First-principles data

Task: estimate the HSE06 result for the (111) surface of TaH2 in Fm-3m (20.8 Å film).
Answer: computed band gap 0.0 eV

Q: What does HSE06 give for cubic calcium nitride fluoride(001) surface in #227 (9.9 Å slab)?
A: The computed band gap is 2.1 eV.

Q: What does LDA give for tetragonal Sn4S5(001) surface in #87 (11.1 Å slab)?
A: The near-Fermi-level density of states (DOS, window half-width ≈ 0.2 eV) is 0.461 states/eV per atom.

Task: estimate the HSE06 result for a neutral W-on-Mo antisite (site 2 of 3) in W7Mo5 in Cmmm (24-atom cell).
Answer: near-Fermi-level density of states (DOS, window half-width ≈ 0.4 eV) 0.395 states/eV per atom

Task: estimate the MGGAC result for a film with its surfaces parallel to the (110) planes of TaOsSb (approximately 13 Å thick, indexed in the ordered unit cell, with As on the outermost Sb sites).
Answer: electron affinity χ 4.2 eV

Q: What does GGA-PBEsol give for a neutral Sr vacancy in Sr2Ag4SbAs3 in P-4m2 (30-atom cell)?
A: The near-Fermi-level density of states (DOS, window half-width ≈ 0.4 eV) is 0.319 states/eV per atom.

Q: What does LDA give for rhombohedral Sc4Rh2CoPd(10-10) surface in #166 (6.5 Å slab)?
A: The near-Fermi-level density of states (DOS, window half-width ≈ 0.2 eV) is 0.694 states/eV per atom.

Task: estimate the HISS result for orthorhombic ZnInNO(100) surface in #29 (11.7 Å slab).
Answer: E_vac − E_VBM 6.3 eV

Task: estimate the GGA-PBEsol result for tetragonal TbNi2B2C(100) surface in #139 (5.2 Å slab).
Answer: avg. NN distance r_NN 1.819 angstrom, vertical distance between the film's topmost and bottommost nuclei 3.656 angstrom and minimum atomic pair distance r_min 1.451 angstrom

Task: estimate the GGA-PBEsol result for tetragonal BaScSi(100) surface in #129 (9.5 Å slab).
Answer: E_vac − E_F 2.9 eV

Q: What does LDA give for tetragonal MoAl4(100) surface in #87 (13.1 Å slab)?
A: The near-Fermi-level density of states (DOS, window half-width ≈ 0.2 eV) is 0.563 states/eV per atom.

Q: What does mBEEF give for cubic ScNiSn in #216?
A: The near-Fermi-level density of states (DOS, window half-width ≈ 0.2 eV) is 0.973 states/eV per atom and the average Fermi velocity is 3.145 10⁵ m/s.

Task: estimate the GGA-PBEsol result for Sn2BiSbSe5 in Cm.
Answer: average volume per atom 28 Å3/atom

Task: estimate the HSE06 result for the (010) surface of RuRhPtAl3 in Amm2 (4.2 Å film).
Answer: near-Fermi-level density of states (DOS, window half-width ≈ 0.2 eV) 0.419 states/eV per atom

Task: estimate the HSEsol result for wurtzite gallium(III) arsenide in #186.
Answer: computed maximum gap around the Fermi energy 1.419 eV and computed energy gap between occupied and unoccupied states 1.419 eV
When GaAs (phase not stated) is measured, the band gap is 1.43 eV (near room temperature).

Q: What does vdW-DF3-opt1 give for germanium on the silicon site in orthorhombic MgCu2SiSe4 in #31 (1 in every 4 substituted)?
A: The energy of substitution is 0.5 eV.